Calculated properties

* CsKScBiSe4 in P2/m: r2SCAN average nearest-neighbor distance at the 3-coordinate Se site 2.864 Å